Calculated properties

When initially bare CoSi2(111), ending in a Si-Co-Si trilayer, after adsorbing 0.9 F per nm² (1.10 nm² slab cell) is calculated with rev-vdW-DF2//r²SCAN+rVV10, the work function is 5.45 eV and the change in work function from the unmodified surface is 0.15 eV. We ran rev-vdW-DF2 on an adlayer of dmpd on Ru(10-11) (1.59 nm² cell, dmpd: 2,4-dimethylpentadienyl) and found that its work function (2.5 per nm²) is 3.46 eV and its mean Bader charge per adsorbate (2.5 per nm²) is -0.68 e. When the Al(110) surface carrying 1.1 adsorbed iodine atoms per nm², with no termination before adsorption (0.90 nm² slab cell) is calculated with r²SCAN+rVV10 (remark: this method missed its lab check on level shifts), the work function is 4.28 eV and the change in work function from the unmodified surface is 0.10 eV. We ran PBEsol on rescaled r²SCAN geometries on a freestanding 0.91 nm thick membrane with (111) surface orientation, made of cubic Mo (space group Im-3m) (10-atomic-layer-thick film) (remark: this method missed its lab check on elements' work functions) and found that its work function is 4.03 eV. When a freestanding 0.43 nm thick membrane with (111) surface orientation, made of cubic RuAl (space group Pm-3m) (5-atomic-layer slab with two Al-terminated surfaces) is calculated with r2SCAN meta-GGA (remark: this method missed its lab check on elements' work functions; magnetic here, unlike the bulk, perhaps spuriously), the work function is 4.61 eV. We ran rev-vdW-DF2 on OH on Rh(111) (slab cell with a surface area of 1.01 nm²) and found that its work function (1.0 per nm²) is 4.97 eV, its mean Bader charge per adsorbate (1.0 per nm²) is -0.46 e, its work function (4.0 per nm²) is 4.93 eV, its mean Bader charge per adsorbate (4.0 per nm²) is -0.43 e, its work function (7.9 per nm²) is 5.27 eV and its mean Bader charge per adsorbate (7.9 per nm²) is -0.42 e. When OH on Ir(211) (slab cell with a surface area of 1.09 nm²) is calculated with rev-vdW-DF2 (remark: at best metastable in rev-vdW-DF2; lies above a mixture of thinner and denser layers in rev-vdW-DF2), the work function (7.3 per nm²) is 5.39 eV, the mean Bader charge per adsorbate (7.3 per nm²) is -0.41 e, the work function (9.1 per nm²) is 5.38 eV and the mean Bader charge per adsorbate (9.1 per nm²) is -0.41 e. When a freestanding 0.77 nm thick membrane with (100) surface orientation, made of orthorhombic NiSi (space group Pnma) (12 atomic planes, both surfaces ending in Si 0.87 Å above the adjacent Ni plane as cut, ordered O overlayer adsorbed on the upper surface at a coverage of 5.4 atoms nm⁻²) is calculated with PBEsol on rescaled r²SCAN geometries (remark: this method missed its lab check on elements' work functions), the work function (mean of the top and bottom faces) is 5.42 eV. When an isolated [100] nanowire with a diameter of 0.61 nm, made of tetragonal NbP (space group I41md) (6 atoms/cell, cell formula Nb3P3) is calculated with r2SCAN meta-GGA (remark: this method missed its lab check on elements' work functions), the work function is 4.19 eV. We ran rev-vdW-DF2 on an adlayer of atomic I on Si-terminated hexagonal MoSi2(10-11) (1.07 nm² cell) (remark: the surface itself rearranges) and found that its work function (7.5 per nm²) is 5.00 eV, its mean Bader charge per adsorbate (7.5 per nm²) is -0.34 e, its work function (8.4 per nm²) is 4.95 eV and its mean Bader charge per adsorbate (8.4 per nm²) is -0.34 e. When a freestanding 1.43 nm thick membrane with (100) surface orientation, made of cubic Cu (space group Fm-3m) (8-atomic-layer-thick film) is calculated with RPBE on rescaled r²SCAN geometries (remark: this method missed its lab check on elements' work functions), the work function is 4.33 eV. When a freestanding 0.78 nm thick membrane with (100) surface orientation, made of cubic Pt (space group Fm-3m) (4-atomic-layer-thick film) is calculated with GGA-PBEsol (remark: this method missed its lab check on elements' work functions), the work function is 5.77 eV.